{"formula": "tetragonal Sc5Co4Si", "sg": "P4/mmm", "xc": "r2SCAN meta-GGA", "lowest optical phonon at the zone centre (negative if imaginary) [cm⁻¹]": 75.04}
{"formula": "B2 WMo", "sg": "Pm-3m", "case": "-1% biaxial strain in the (001) plane", "xc": "SevenNet-0 (machine-learned potential)", "lowest optical phonon at the zone centre (negative if imaginary) [cm⁻¹]": 106.3}
{"formula": "tetragonal Nb2Co5NiAl4", "sg": "I4/mmm", "xc": "DFT (PBEsol)", "lowest optical phonon at the zone centre (negative if imaginary) [cm⁻¹]": 135.4}
{"formula": "HgIn4As4S", "sg": "R3m", "xc": "MACE-MPA-0+D3(BJ) (machine-learned potential)", "lowest optical phonon at the zone centre (negative if imaginary) [cm⁻¹]": 18.46}
{"formula": "Ba3TiO5", "sg": "P-43m", "xc": "DFT (PBEsol)", "lowest optical phonon at the zone centre (negative if imaginary) [cm⁻¹]": 52.30}
{"formula": "tetragonal Ru2CoPt4Ti", "sg": "P4/mmm", "xc": "HSE06 hybrid DFT", "remark": "not the ground state; doubtful", "lowest optical phonon at the zone centre (negative if imaginary) [cm⁻¹]": 89.34}
{"formula": "trigonal RbLiGeF6", "sg": "P312", "xc": "PET-MAD-S 1.6 (machine-learned potential)", "lowest optical phonon at the zone centre (negative if imaginary) [cm⁻¹]": 68.33}
{"formula": "C2H6Cl5TaTe", "sg": "Cmc21", "xc": "r2SCAN+D3(BJ)", "lowest optical phonon at the zone centre (negative if imaginary) [cm⁻¹]": 14.75}
{"formula": "trigonal Fe3Al2Ge", "sg": "P-3m1", "xc": "PET-OMat-S (machine-learned potential)", "lowest optical phonon at the zone centre (negative if imaginary) [cm⁻¹]": 169.6}
{"formula": "Ca2Ge4Se3S3", "sg": "P2/m", "xc": "DFT (PBEsol)", "lowest optical phonon at the zone centre (negative if imaginary) [cm⁻¹]": -76.77}
{"formula": "orthorhombic K2UO4 (potassium uranate)", "sg": "Cmmm", "xc": "r2SCAN meta-GGA", "lowest optical phonon at the zone centre (negative if imaginary) [cm⁻¹]": 67.69, "mean electronic relative permittivity": 2.784, "long-wavelength refractive index (mean over directions)": 1.669}
{"formula": "tetragonal Pd2CuGa", "sg": "P4/mmm", "case": "+1.6% biaxial strain in the (001) plane, other dimensions held", "xc": "DFT (PBEsol)", "lowest optical phonon at the zone centre (negative if imaginary) [cm⁻¹]": 104.1}
{"formula": "tetragonal InBi (indium bismuthide)", "sg": "P4/nmm", "xc": "r2SCAN meta-GGA", "remark": "doubtful: it relaxed to a cell whose proportions differ from the given one's by over 8%", "lowest optical phonon at the zone centre (negative if imaginary) [cm⁻¹]": 37.82}
{"formula": "CoVO4", "sg": "Cmmm", "xc": "PET-OMat-S (machine-learned potential)", "lowest optical phonon at the zone centre (negative if imaginary) [cm⁻¹]": -210.9}
{"formula": "C19H15NO6S4", "sg": "P-1", "case": "at 0.5 GPa", "xc": "rVV10", "lowest optical phonon at the zone centre (negative if imaginary) [cm⁻¹]": 31.43}
{"formula": "trigonal Ge2ZnS2Te", "sg": "P-3m1", "xc": "MACE-MPA-0 (machine-learned potential)", "lowest optical phonon at the zone centre (negative if imaginary) [cm⁻¹]": -72.18}